With GGA-PBEsol, we obtain for B2AlAs3 [Imm2, no. 44] a calculated density of 4.612 g cm⁻³, a ⟨dNN⟩ of 2.138 Å, an a of 3.548 Å, a b lattice parameter of 10.77 Å, a c lattice constant of 5.153 Å and an As-site bond distance averaged over the first neighbor shell of 2.109 Å.

With rev-vdW-DF2, we obtain for 2H-WSSe (remark: doubtful: it includes the strain energy of another functional's geometry) a formation energy from the elements of -0.75 eV atom⁻¹.

Calculations on ordered Ba1.5Sr0.5OBr2 [Cm, no. 8] (same cell size and shape as Ba3SrO2I4) with HSE06@PBE yield a computed direct gap Eg,dir of 4.531 eV.

Calculations on FeB-type TiSi [Pnma] (+2% uniaxial strain along [001]) with GGA-PBE yield a density of states within about 0.2 eV of the Fermi energy of 0.331 states/eV per atom.

Calculations on WMoC [I-4m2, no. 119] (uniaxial strain ε = -0.8% along [110]) with GGA-PBEsol yield an a of 4.262 Å, a c lattice constant of 8.003 Å, a calculated density of 13.33 g cm⁻³, a ⟨dNN⟩ of 2.072 Å, a minimum first-shell coordination distance d_min of W of 2.056 Å and a maximum first-shell W–neighbour separation r_max of 2.132 Å.

With GGA-PBEsol, we obtain for MnFe2Ni9 [P-3m1, no. 164] a density of states within about 0.4 eV of the Fermi energy of 0.845 states/eV per atom, a near-EF spin polarization of -34.23 % and a maximum local spin moment of 3.168 μ_B.

Calculations on Ge3Si3N8 [C2] (-2.4% uniaxial strain along [001]) with LDA yield an average volume per atom of 10.2 Å3/atom.

With PET-MAD-S 1.6 (machine-learned potential), we obtain for CuBS2 [I-42d, no. 122] an average volume per atom of 14.1 Å3/atom.

With PBE+D3, we obtain for AlLi [P-6m2] an average volume per atom of 15.3 Å3/atom.

With GGA-PBEsol, we obtain for WVGeSi3 [Cm, no. 8] a formation energy from the elements of -0.39 eV atom⁻¹.

Calculations on Na3V6N11 [P4bm, no. 100] (uniaxial strain ε = -1% along [100]) with r2SCAN+D3(BJ) yield an average volume per atom of 13.5 Å3/atom.

Calculations on Mg2PdZn [P4/mmm, no. 123] (uniaxial strain ε = +0.5% along [001]) with GGA-PBEsol yield a softest optical mode frequency at q = 0 (negative if unstable) of 98.05 cm⁻¹.

Calculations on a sheet of Sn2S3Se (on the lattice of Mo2S3Se) with HSEsol (remark: doubtful: this k-mesh is coarse for a metal) yield an electron work function of 5.42 eV.

With PBE+U, we obtain for Ca3Gd2Co17Ge8 [Amm2, no. 38] a maximum local spin moment of 7.000 μ_B.

With PBE+D3, we obtain for ordered Cs0.5K0.5F [P4/mmm, no. 123] (same cell size and shape as CsRbF2) a computed band-gap energy of 4.90 eV.

Calculations on LiZnN [P21/c, no. 14] with GGA-PBEsol yield an electron band mass of 0.14 m0.